formula	system	functional	remark	mean length of the bonds involved in the stretch [angstrom]
(110)-oriented silicon with hydrogen surface termination outside the reaction site	band of the Si-H stretch of SiH bonded to Ge and two Si (one mode per cell) at the reacting site before the step SiH2Cl2(g) → SiH2Cl* + Cl* (at two bonded surface atoms (bare Ge and bare Ge)), 1.3 nm² cell	rev-vdW-DF2	-	1.511
α-cristobalite SiO2(101) surface with 4.9 single silanol groups per nm²	band of the antisymmetric C-H stretch of CH3 bonded to O (4 modes per cell) at the reacting site after the step O-H* + Si(nPr)(OMe)3 → O-Si(nPr)(OMe)2* + MeOH, 1.6 nm² cell	rev-vdW-DF2	the product may have lower forms	1.100